Computed values

compound  space group  system  functional  remark  surface energy [J/m²]
Mg2LaPt(010) surface  Cmcm  t_film = 5.2 Å  DFT (PBEsol)  -  0.90
PtNi3(10-10) surface  R-3m  t_film = 6.0 Å  HISS  doubtful: it includes the strain energy of another functional's geometry  1.67
CuCd2InSe4(010) surface  Cm  t_film = 6.3 Å  PET-OMAD-S (machine-learned potential)  -  0.35
Ag3Cu2Al3(11-20) surface  P3m1  t_film = 4.3 Å  DFT (r2SCAN)  -  1.10
RbIO3(110) surface  Pmn21  t_film = 10.9 Å  HISS+SOC  doubtful: it includes the strain energy of another functional's geometry  0.24
Ag8Cu  P-31m  (0001) surface, 13.9 Å film  DFT-LDA  doubtful: it includes the strain energy of another functional's geometry  1.16
Y2ScAu(010) surface  Imm2  t_film = 10.2 Å  MS-B86bl  doubtful: it includes the strain energy of another functional's geometry  0.96
Sc5Pd4Al(110) surface  P4/mmm  t_film = 9.3 Å  MACE-MPA-0 (machine-learned potential)  -  1.10
CaMnSb2  P4/nmm  (100) surface, 8.6 Å film  DFT (PBEsol)  not the ground state  0.69
SrPd2InSn(100) surface  P4/nmm  t_film = 4.7 Å  hybrid DFT (HSE06)  doubtful: it includes the strain energy of another functional's geometry  0.80
Sr2Cu2ZnO2Se2(100) surface  I4/mmm  t_film = 4.0 Å  hybrid DFT (HSE06)  -  0.74
Sr2TaO4  I4/mmm  (100) surface, 10.0 Å film  MACE-MPA-0 (machine-learned potential)  -  0.69
Pb3S2Se  P21/m  (010) surface, 8.4 Å film  DFT (PBEsol)  -  0.35
Mn2FeB2(101) surface  P4/mbm  t_film = 5.1 Å  DFT (PBEsol)  -  3.51
BaCaSb(100) surface  P4/nmm  t_film = 7.4 Å  vdW-DF3-opt1  -  0.58
RuWO5(100) surface  Pmma  t_film = 3.8 Å  CHGNet 0.3.0 (machine-learned potential)  -  0.39
Cd2Hg2STe3(010) surface  Cm  t_film = 6.7 Å  DFT (PBEsol)  -  0.23
MnFe3PtPd(110) surface  Pmm2  t_film = 4.3 Å  hybrid DFT (HSE06)  doubtful: it includes the strain energy of another functional's geometry  1.57
Pd7Cu4Ga  P-3m1  (10-10) surface, 7.3 Å film  hybrid DFT (HSE06)  doubtful: it includes the strain energy of another functional's geometry  1.46
Rh3Ga(111) surface  Pm-3m  t_film = 13.1 Å  PET-OMat-S (machine-learned potential)  -  1.53
NiGe  P4/nmm  (001) surface, 19.2 Å film  OFR2  doubtful: it includes the strain energy of another functional's geometry  1.43
δ′-Ti2N(101) surface  -  t_film = 14.9 Å  HISS  doubtful: it includes the strain energy of another functional's geometry  2.76
FrInO2  I-42d  (110) surface, 6.7 Å film  MS-PBEl  doubtful: it includes the strain energy of another functional's geometry  0.54
KLiZnTe2(100) surface  I-4m2  t_film = 8.7 Å  r2SCAN+D3(BJ)-ATM  -  0.44
Nb3VN4  P3m1  (11-20) surface, 7.8 Å film  DFT (r2SCAN)  -  1.45
Au2Cu8Si(100) surface  C2/m  t_film = 19.0 Å  DFT (PBEsol)  -  1.61
Ti5NbAl6  Immm  (001) surface, 11.9 Å film  HSEsol  doubtful: it includes the strain energy of another functional's geometry  1.94
LaIr2PdAl4(10-10) surface  R-3m  t_film = 6.1 Å  HISS  doubtful: it includes the strain energy of another functional's geometry  1.72
LaO2(100) surface  Immm  t_film = 11.1 Å  DFT (PBEsol)  -  1.18
Cs2TiBr5I(100) surface  I4mm  t_film = 3.8 Å  hybrid DFT (HSE06)  -  0.09
Ga3Al2As2Sb3(100) surface  I-4m2  t_film = 6.3 Å  hybrid DFT (HSE06)  doubtful: the cells may differ in a second way, such as a distortion that only some of them made, so their differences needn't come from the stated change  0.64
RuIr4  R-3m  (10-11) surface, 9.3 Å film  r2SCAN+SOC  doubtful: it includes the strain energy of another functional's geometry  3.06